First-principles data

Q: What does DFT-r2SCAN give for wurtzite-stannite Ag$_{2}$HgGeS$_{4}$?
A: The mean atomic volume is 23.1 Å3/atom.

Q: What does DFT-r2SCAN give for strontium trisulfide (SrS$_{3}$) (space group Pc)?
A: The mean atomic volume is 25.2 Å3/atom.

Task: estimate the DFT-r2SCAN result for Cu2SiTeSe2 (space group Imm2).
Answer: mean atomic volume 22.5 Å3/atom

Q: What does DFT-r2SCAN give for K2CuTaO4 (space group P4/mmm)?
A: The mean atomic volume is 15.1 Å3/atom.

Q: What does DFT-r2SCAN give for TbFeAl (space group Amm2)?
A: The mean atomic volume is 18.5 Å3/atom.

Task: estimate the DFT-r2SCAN result for Mn$_{5}$GeSi$_{2}$ (space group Cmcm).
Answer: mean atomic volume 13.1 Å3/atom

Q: What does DFT-r2SCAN give for Y$_{5}$In$_{2}$O$_{2}$ (space group Imma)?
A: The mean atomic volume is 23.7 Å3/atom.

Task: estimate the DFT-r2SCAN result for Sc$_{2}$ZnGa$_{5}$ (space group P4/mmm).
Answer: mean atomic volume 16.6 Å3/atom

Q: What does DFT-r2SCAN give for Sr$_{3}$IrZn$_{3}$ (space group Imm2)?
A: The mean atomic volume is 27.6 Å3/atom.

Q: What does DFT-r2SCAN give for VNi$_{2}$Pt (space group I4/mmm)?
A: The mean atomic volume is 12.2 Å3/atom.

Q: What does DFT-r2SCAN give for Ti$_{3}$NbC (space group C2/m)?
A: The mean atomic volume is 14.9 Å3/atom.

Task: estimate the DFT-r2SCAN result for RbSnTe2 (space group I4/mcm).
Answer: mean atomic volume 37.6 Å3/atom

Task: estimate the DFT-r2SCAN result for Zr$_{5}$Sb$_{4}$ (space group P6$_{3}$/mcm).
Answer: mean atomic volume 22.3 Å3/atom

Q: What does DFT-r2SCAN give for Hf$_{16}$Zr$_{16}$Ni (space group P4/mmm) (treated as non-magnetic)?
A: The mean atomic volume is 22.6 Å3/atom.

Task: estimate the DFT-r2SCAN result for Ti$_{2}$Co$_{5}$BeB$_{2}$ (space group P4/mbm).
Answer: mean atomic volume 9.9 Å3/atom

Task: estimate the DFT-r2SCAN result for Sc$_{2}$Zr$_{3}$Ge$_{4}$ (space group Pnma).
Answer: mean atomic volume 19.8 Å3/atom